Computed values

rVV10 predicts that a 2D form of ordered InTe0.25Se0.375S0.375 [Cm, monoclinic] (1L) (remark: doubtful) has an ionization potential of 5.6 eV.